{"formula": "Cs2AuCdI", "sg": "P4/nmm", "xc": "HSEsol+SOC", "theoretical Eg [eV]": 0.00}
{"formula": "tetragonal In2AuAgS4", "sg": "I-4", "xc": "HSE", "ρ [g/cm3]": 5.614, "average nearest-neighbor distance [angstrom]": 2.498, "a-axis length [angstrom]": 5.862, "c-axis length [angstrom]": 11.41, "average distance from the Au site to its 4 nearest neighbors [angstrom]": 2.535}
{"formula": "orthorhombic Zn3MgO4", "sg": "Cmmm", "xc": "PET-MAD-S 1.6 (machine-learned potential)", "mean atomic volume [Å³ per atom]": 9.6}
{"formula": "Mg2SiO4", "sg": "P-3m1", "case": "-2.4% uniaxial strain along [1-100]", "experimental value": "unstrained Mg2SiO4 (forsterite, Pnma): static permittivity 6.3 (at 1 MHz)", "xc": "r²SCAN", "εs": 7.4}
{"formula": "tetragonal ZnPb4S5", "sg": "I-4m2", "xc": "HSE", "theoretical Eg^dir [eV]": 1.337}
{"formula": "LaAgCdAs2", "sg": "P3m1", "xc": "GGA-PBEsol", "lowest q = 0 optical phonon frequency ν_opt (minus sign if imaginary) [cm^-1]": 58.82, "average κL at 300 K [W/mK]": 2.336, "κ_lat ⊥ c at 300 K [W/mK]": 2.864, "κL along the c axis at 300 K [W/mK]": 1.279, "average lattice thermal conductivity of the isotopically pure crystal at 300 K [W/mK]": 2.343}
{"formula": "tetragonal Zn3AuPd2", "sg": "P4/mmm", "xc": "WC", "density of states within about 0.2 eV of the Fermi energy [states/eV per atom]": 0.270}
{"formula": "cubic CaNaRb2F6", "sg": "Fm-3m", "case": "12 GPa", "xc": "AM05", "remark": "without LO-TO splitting", "ω_max(Γ) [cm^-1]": 563}
{"formula": "cubic CaSr3O4", "sg": "Pm-3m", "xc": "HSE", "a-axis length [angstrom]": 5.077, "ρ [g/cm3]": 4.656, "average nearest-neighbor distance [angstrom]": 2.538}
{"formula": "MgCdHgZnS4", "sg": "Pm", "xc": "GW (G₀W₀@r2SCAN)", "theoretical Eg^dir [eV]": 2.402}
{"formula": "Mg5ZnO6", "sg": "P-3m1", "case": "at 5 GPa", "xc": "GGA-PBEsol", "mean atomic volume [Å³ per atom]": 9.1}
{"formula": "tetragonal Ga2InP2As", "sg": "I-4m2", "case": "2 GPa", "xc": "r²SCAN", "lowest q = 0 optical phonon frequency ν_opt (minus sign if imaginary) [cm^-1]": 73.60, "average κL at 300 K [W/mK]": 38.66, "κ_lat ⊥ c at 300 K [W/mK]": 41.87, "average lattice thermal conductivity of the isotopically pure crystal at 300 K [W/mK]": 39.47}